Computed values

According to hybrid DFT (HSE06), TaNb2RuN4 in Pmm2, #25 has a formation energy of -0.75 eV per atom. According to hybrid DFT (HSE06), ordered TiTa2.5Nb0.5 in I4/mmm, #139 has a formation energy of 0.07 eV per atom. According to hybrid DFT (HSE06), CuHg2AlSe4 in I-4 has a formation energy of -0.56 eV per atom. According to LAK, CsNa2Sc3Se6 in Cm (remark: doubtful: it includes the strain energy of another functional's geometry) has a formation energy of -1.68 eV per atom.